DFT results

formula	space group	system	theory	result
ThIrSn	P-62m	-	LDA	rigidity modulus 65 GPa; modulus of elasticity in tension 170 GPa
BiZn(OH)Te<sub>2</sub>·5H<sub>2</sub>O	Cm	-	HSE06 with spin-orbit coupling	difference between the minimum direct gap and the fundamental gap (HSE06+SOC) 0.13 eV; valley splitting at the valence band maximum (HSE06) 0.000 meV; Rashba contribution to the spin texture at the conduction band edge (HSE06) 99 %
Ta<sub>3</sub>Nb<sub>3</sub>V<sub>2</sub>Ir<sub>8</sub>Ge<sub>8</sub>	P-4	-	r2SCAN	atomic volume 17.5 Å^3/atom
Mg4Ti5N9	C2/m	(310) surface	r2SCAN	E<sub>surf</sub> 1.25 J/m2
K<sub>3</sub>Co<sub>8</sub>Te<sub>8</sub>	P4/mmm	-	r2SCAN	ρ 5.29 g/cc; energy relative to competing phases 94 meV per atom; cohesion energy 3.37 eV/atom; DOS(E<sub>F</sub>) 0.31 per eV per atom
Zn<sub>2</sub>SnGeP<sub>4</sub>	I-4	temperature: 300	Boltzmann equation in r2SCAN+rVV10	mean phonon thermal conductivity κ<sub>ph</sub> at 300 K calculated using r2SCAN with van der Waals corrections 34.6 W/m·K; κ<sub>lat</sub> along the lowest-conductivity axis (T = 300 K, BTE, r²SCAN) 33.84 W/m·K; κ<sub>L</sub>,max/κ<sub>L</sub>,min at 300 K (r2SCAN, BTE) 1.04; mean ratio of phonon line width to phonon frequency at 300 K (DFT-BTE, r2SCAN) 0.55 %; fractional contribution of intermode tunnelling to κ<sub>ph</sub> at T = 300 K from the phonon Boltzmann equation in r2SCAN 0.21 %
NaBa2C6S2	P-3m1	-	PBEsol	rigidity modulus 44 GPa; modulus of elasticity in tension 109 GPa
Rh<sub>2</sub>H	R-3m	-	r2SCAN, from the Fermi surface	mean plasma energy ħω_p 7.70 eV